HSE06 gives Al on Si's site next to N on O's site in HfSiO4 (space group I41/amd) (charge +1, spin 1/2, about C1 symmetry, nucleus: Hf with 7 O at 2.01 to 2.43 Å and 1 N at 2.15 Å, 2.15 Å from the atom with the most spin) (remark: this charge is never the stable one; the isotropic part lacks core polarization) an isotropic ¹⁷⁷Hf hyperfine coupling a of -14.6 MHz and an axial ¹⁷⁷Hf hyperfine coupling b (A∥ = a + 2b) of -0.75 MHz.
rev-vdW-DF2 predicts that the band of the O-H stretch of weakly hydrogen-bonded OH bonded to Si (mixed with the O-H stretch of OH bonded to Si; one mode per cell) at the reacting site after the step O-H* + SiMe3(NMe2) → O-SiMe3* + HNMe2 on OH-modified Si(111) with one Si–OH bond at every surface Si atom (1.2 nm² supercell) (remark: an idealized termination; the product may have lower forms) has a harmonic wavenumber of 3631 cm-1.
GGA-PBEsol predicts that wz-Zn0.67Mg0.33O with Ce and compensating vacancies on 4.17% and 4.17% of the cation lattice sites, respectively (stress-free, single Zn28Mg16Ce2O48 special quasirandom structure, collective polarization reversal through the hexagonal-BN-like intermediate) (remark: the same calculation in r2SCAN+rVV10 missed its lab check; real films switch at far lower fields) has an intrinsic coercive field from the path's steepest slope (forward) of 7.8 MV/cm and an intrinsic coercive field from the path's steepest slope (backward) of 9.8 MV/cm.
r²SCAN+rVV10 gives the surface obtained from bare rutile GeO2(110) by removing 1.9 O per nm² and incorporating 2 F for every O lost (surface unit cell of 1.07 nm²) (remark: sensitive to the slab's thickness) a highest occupied level of the slab's upper half (relative to vacuum) of -8.76 eV and a lowest unoccupied level of the slab's upper half (relative to vacuum) of -5.85 eV.
r²SCAN+rVV10 predicts that single Si atom on free-standing h-BN (monolayer), four-atom vacancy of one N and its three neighbours, 6 rim–H terminations (at the transition state for permeation) has a harmonic wavenumber of the guest with the sheet held still (highest mode) of 297 cm-1 and a harmonic wavenumber of the guest with the sheet held still (2nd highest mode) of 285 cm-1.
r²SCAN + Landauer transport gives the Sc-doped Σ17(530)[001] symmetric tilt grain boundary in bcc Mo (dopant on Mo site, 1.15 dopant atoms/nm²) (remark: this method missed its lab check on pure metals' clean boundaries; may not be converged) a specific resistance added to the clean boundary's of 0.055 fΩ m², a specific resistance of 0.916 fΩ m², a mean electron reflection probability of 52.3 % and a Landauer conductance per area of 0.5711 ×10¹⁵ S/m².
r²SCAN gives Mg on In's site in bixbyite In2O3 (space group Ia-3) (on the In site with 6 O neighbours at a mean 2.19 Å, net spin 2 μB at charge +1 and 1 μB at charge 0) (remark: the same atoms are lower as another defect; one charge would lose its carrier to a band; from an extrapolated curve; such barriers missed their lab check, and real ones can be far lower) a classical capture barrier from the configuration-coordinate curves (electron capture at charge +1) of 1.56 eV and a Marcus capture barrier (electron capture at charge +1) of 1.87 eV.
DLPNO-CCSD(T)/CBS//B3LYP-D4 plus ωB97M-V/SMD solvation predicts that Si–O bond cleavage in SiF3-OSiH3 (a cluster model of SiO2) by OH⁻ in aqueous solution (2 extra explicit H2O, [etchant] = 1 M, associative pathway) (remark: this method missed its lab check) has a Gibbs energy of the reactant complex relative to the separated reactants (25 °C) of 32.5 kJ/mol, a Gibbs energy of the first intermediate relative to the separated reactants (adduct, 25 °C) of -84.4 kJ/mol, a Gibbs energy of the second transition state relative to the separated reactants (Si-O forms, 25 °C) of -49.8 kJ/mol, a Gibbs energy of the second intermediate relative to the separated reactants (adduct, 25 °C) of -48.1 kJ/mol, a Gibbs energy of the third transition state relative to the separated reactants (Si-O breaks and 2 H transfers, 25 °C) of 1.0 kJ/mol and a Gibbs energy of the product complex relative to the separated reactants (25 °C) of -81.9 kJ/mol.
r²SCAN+rVV10 gives the etch step (*N)2(*NH)SiCl + HCl(g) + H2O(g) → (*N)(*NH)SiCl2 + *NH + H2O(g) (HCl breaking the Si-N back bond (to *N), with H2O as the proton's relay) on (0001) face of beta-Si3N4 bearing 6.0 chlorine atoms and 6.0 NH groups per square nanometer (1.50 nm² supercell) (remark: not checked against measurements) a co-adsorption energy of both molecules before reaction (negative if bound) of -0.61 eV and a reaction energy (from the separated reactants to the separated products, at the best site found) of 0.95 eV.
r²SCAN+rVV10 predicts that a free-standing (100) slab of polar orthorhombic (Pca21) Hf0.5Zr0.5O2 with 6 cation layers (polar axis c, Hf and Zr in alternate planes, 1×2 cell, bare, doped with 1 N for O and 1 F for O per 51 Å² cell, dopants in the outermost cation layer at the face with the lower vacuum level before doping) (remark: not checked against measurements; the doped film is only metastable) has a mean change on doping in the bond vectors of cation layer 1 (counted from the face with the higher vacuum level before doping) of 0.01 Å, a mean change on doping in the bond vectors of cation layer 2 (counted from the face with the higher vacuum level before doping) of 0.01 Å, a mean change on doping in the bond vectors of cation layer 3 (counted from the face with the higher vacuum level before doping) of 0.02 Å, a mean change on doping in the bond vectors of cation layer 4 (counted from the face with the higher vacuum level before doping) of 0.04 Å, a mean change on doping in the bond vectors of cation layer 5 (counted from the face with the higher vacuum level before doping) of 0.16 Å and a mean change on doping in the bond vectors of cation layer 6 (counted from the face with the higher vacuum level before doping) of 0.25 Å.
binary-encounter-Bethe (BEB) theory on G0W0 levels//ωB97X-D3(BJ) predicts that gaseous Sn(NCO)4 (name: tetrakis(isocyanato)tin) (remark: not checked against measurements) has an electron energy at the peak of the ionization cross section of 91 eV.
BEEF-vdW on rescaled rev-vdW-DF2 geometries gives the MnP-type RhSi(011) slab with one Nb-for-Si substitution 2.6 Å from its Si-terminated surface (indices refer to a cell with b < a < c) (remark: the same calculation in rev-vdW-DF2 missed its lab check on pure metals; reference state: a whole plane shifted sideways, so it may depend on the slab's size) a segregation energy (from the like site 4.2 Å deep, negative if this site is favored) of -0.85 eV.
rev-vdW-DF2 predicts that CHCHCCH* on Ir(100) has a shortest bond from adsorbate C to surface Ir of 2.01 Å, a C-H bond length within the adsorbate of 1.10 Å and a longest C-C bond length within the adsorbate of 1.49 Å.
GGA-PBEsol gives Ni randomly substituted for Ru in ruthenium (space group #194) (concentration of 3.1 per 100 host sites) a shortest distance from Ni to the nearest Ni of 2.62 Å, a shortest distance from Ni to the nearest Ru of 2.59 Å and a shortest distance from Ru to the nearest Ru of 2.59 Å.
PBEsol ΔSCF on r²SCAN+rVV10 geometries predicts that a Hf atom (in C4H12HfN2; bonded to 2 N, and to 3 O of the surface) of the adsorbed product of the step O-H* + O-Hf(NMe2)3* → (O)2Hf(NMe2)2* + HNMe2 (earlier: Hf(NMe2)4 binds at O-H and loses NMe2 as HNMe2) on hydroxylated monoclinic HfO2(001) surface (7.6 bridging OH/nm²) (adsorbate coverage of 0.95 per nm²) (remark: not checked against measurements; the product may have lower forms; less sure for a transition metal in a compound) has a core-level Hf 4f7/2 binding-energy shift (relative to Hf bonded to 4 N in gaseous Hf(NMe2)4) of 0.64 eV.
optB88-vdW on rev-vdW-DF2 geometries predicts that an ordered monolayer of the alkyne C14H26 (C-H* + R-C≡CH → C-CH=CHR*, R = dodecyl) on H-terminated (111) face of diamond, one H on every top C atom (5.21 × 10¹⁴ molecules/cm², 2 per cell) (remark: not checked against measurements) has a reaction energy per molecule (from the uncoated surface and the gas, negative if favourable) of -2.57 eV.
r²SCAN ΔSCF on r²SCAN+rVV10 geometries gives an S atom (bonded to H and C, and to Ga of the surface) of intact adsorbed EtSH on clean GaN(10-10) (adsorbate coverage of 1.01 per nm²) (remark: its lab check passed, but had no case like this; at best metastable, as a reacted form is lower) a core-level S 2p3/2 binding energy (from the vacuum level of the adsorbate-free surface, calibrated to one measured line) of 169.43 eV.
LDA gives GaN (wurtzite), Sr content 16.7% and Sn content 16.7% of cation sites (fully relaxed, single Ga32Sr8Sn8N48 SQS) (remark: not checked against measurements) a lattice constant a of 3.332 Å and a lattice constant c of 5.374 Å.
r²SCAN+rVV10 predicts that ZrO2 (Pca2₁) doped with Ce at 12.5% of the cation sublattice ((001) film, +2% biaxial strain, Zr28Ce4O64 SQS cell, homogeneous polarization switching with polar and spacer layers interchanged) (remark: not checked against measurements) has an energy of the reversed state relative to the start, with the dopants left in place of 4.0 meV per formula unit and a spontaneous polarization (half the charge switched along c) of 40.1 μC/cm².
B2GP-PLYP-D3(BJ)//ωB97X-D3(BJ) predicts that the gas-phase dissociation Hf(SiCl3)(NMe2)3 → Hf(NMe2)3 + SiCl3 (remark: not checked against measurements) has a bond dissociation energy at 0 K of 3.69 eV.
PBE0-D3(BJ)//ωB97X-D3(BJ) gives the gas-phase abstraction channel Cu(iPr-amd) + O → Cu(CH3CH(CH2)NC(CH3)NCH(CH3)CH3) + OH (iPr-amd: N,N'-diisopropylacetamidinate) (remark: the same calculation in ωB97M-V missed its lab check on activation energies; the saddle lies below the separated products) an activation enthalpy at 298 K (from separated reactants, triplet path) of -214.3 kJ/mol.
HSE06 gives Al on Si's site next to interstitial K in alpha-quartz SiO2 (space group P3221) (charge +1, spin 1/2, about C1 symmetry, nucleus: O with 1 Si at 1.63 Å, 1 Al at 1.75 Å and 1 K at 2.87 Å, 2.37 Å from the atom with the most spin) (remark: HSE06, which gave the structure, may spread the hole too far) a net p spin on the atom (in its PAW sphere) of 0.301 electrons.
G0W0@ωB97X-D3(BJ)//ωB97X-D3(BJ) gives gaseous AlCl3(thf) (name: trichloro(tetrahydrofuran)aluminium) (remark: not checked against measurements) a binding energy of occupied level 2 (counted from the highest, with levels of like energy grouped) of 11.4 eV, a binding energy of occupied level 3 (counted from the highest, with levels of like energy grouped) of 11.7 eV, a binding energy of occupied level 4 (counted from the highest, with levels of like energy grouped) of 12.3 eV, a binding energy of occupied level 5 (counted from the highest, with levels of like energy grouped) of 12.9 eV, a binding energy of occupied level 6 (counted from the highest, with levels of like energy grouped) of 13.0 eV and a binding energy of occupied level 7 (counted from the highest, with levels of like energy grouped) of 13.5 eV.
r²SCAN gives a Ga-for-Al substitution complexed with an O-site vacancy in θ-aluminum oxide (ground-state structure at each charge state q) (remark: not checked against measurements) a lowest principal value of the elastic dipole (positive if it expands the crystal) (charge 0) of -6.0 eV, a middle principal value of the elastic dipole (positive if it expands the crystal) (charge 0) of 1.5 eV and a highest principal value of the elastic dipole (positive if it expands the crystal) (charge 0) of 2.8 eV.